transition-state theory on rev-vdW-DF2//r2SCAN+rVV10 gives the reaction N-H* + RuO4 → N-RuO3(OH)* on NH-covered TiN(111) with one group on every site that the next nitrogen layer would occupy (0.93 nm² supercell, gas pressure 10 Pa) (remark: this method missed its lab check on sticking probabilities; a structure isn't fully relaxed; includes a rearrangement of the surface; other bonds change too; the product can fall back, so it assumes a further step that takes 1 s) a log10 of the net rate per site in s⁻¹ at 150 °C, ignoring competing reactions of 0.8, a log10 of the net rate per site in s⁻¹ at 250 °C, ignoring competing reactions of 0.5, a log10 of the net rate per site in s⁻¹ at 350 °C, ignoring competing reactions of 0.3 and a log10 of the net rate per site in s⁻¹ at 450 °C, ignoring competing reactions of 0.2.
PBEsol on r2SCAN+rVV10 geometries gives a free-standing (001) slab of monoclinic (P21/c) Hf0.5Zr0.5O2 with 6 cation layers (1 HF adsorbed on each side of the slab per 27 Å² cell, alternating Hf and Zr cation planes) (remark: not checked against measurements; sensitive to the arrangement of H) an absolute vacuum-level difference between the two surfaces of 0.10 eV.
optB88-vdW//r2SCAN+rVV10 gives aniline adsorbed on fluorine-functionalized amorphous SiO2 at a coverage of 4.1 F/nm² (lateral cell area: 1.45 nm²) (remark: not checked against measurements; one patch of a glass that a learned potential made; the slab has a lower form) an energy change on adsorption of the intact molecule (negative if bound) of -0.88 eV.
RPBE predicts that magnesium impurity at the CSL Σ3 (111)[1-10] symmetric tilt boundary in face-centred cubic aluminum (solute concentration at the boundary of 1 atom/0.83 nm²) (remark: only its sign in r2SCAN was checked against measurements) has a change in Griffith work of interfacial separation per solute atom (Rice-Wang, negative if embrittling), solute at the energetically preferred site on either fracture surface of -0.25 eV.
scalar-relativistic r2SCAN predicts that an isolated pair of neutral N and Sn atoms (lowest electronic state found, spin-unrestricted) has a ⟨S^2⟩ at 0.45 Å separation of 0.76, a ⟨S^2⟩ at 0.5 Å separation of 0.76, a ⟨S^2⟩ at 0.6 Å separation of 0.75, a ⟨S^2⟩ at 0.7 Å separation of 0.75, a ⟨S^2⟩ at 0.8 Å separation of 0.75 and a ⟨S^2⟩ at 0.9 Å separation of 0.75.
ωB97M-V//ωB97X-D3(BJ) gives ion-pair production in the gas phase (e + ReO2(NH2) → NH2⁺ + ReO2⁻ + e) (remark: not checked against measurements) an E_th (thermochemical, 0 K) of 13.22 eV.
PBE0-D3(BJ)//ωB97X-D3(BJ) predicts that the gas-phase dissociative electron attachment e⁻ + GaMe3(PH3) → GaMe2(PH3) + CH3⁻ (remark: not checked against measurements) has an E_th (thermochemical, 0 K) of 3.17 eV.
r2SCAN predicts that a Ti atom (bonded to 1 O at 2.00 Å, 1 C at 2.09 Å and 4 Al at 2.74 to 3.05 Å; in the electrode's outer plane) in a stack of amorphous HfO2 between Ti3AlC(001) electrodes (remark: one small model of the interface; the stack's own moments are left out) has a Bader partial charge q of titanium (ground state) of 1.12 e.